At the transition-state theory on ωB97M-V//r2SCAN+rVV10 level, the reaction C2H3O2* + H2 → AcOH + H* at a full inhibitor layer of acetic acid (bound by AcOH + OH* → C2H3O2* + H2O; 3.4 per nm²) on amorphous SiO2 with 4.1 OH per nm² (1.45 nm² cell, gas at 10 Pa) (remark: r2SCAN+rVV10 missed its lab check on layers' densities and losses; one patch of a glass that a learned potential made; the slab has a lower form) shows a k_B T² d ln k/dT for the reaction from the adsorbed state at 250 °C of 1.88 eV, a log10 of the rate constant from the adsorbed state in s⁻¹ at 250 °C of -8.1, a log10(k_rev/s⁻¹) at 250 °C of 1.5, a k_B T² d ln k_des/dT for the gaseous product at 250 °C of 0.41 eV, a log10[k_des(product) (s⁻¹)] at 250 °C of 12.2 and a decadic logarithm of the reaction probability per incident molecule at 250 °C of -20.8.